Calculated properties

PET-MAD-S 1.6 (machine-learned potential) predicts that trigonal RbNaCdF6 (space group P312) has a wavenumber of the lowest-lying optical phonon at the Brillouin zone centre (negative if imaginary) of 66.88 cm⁻¹.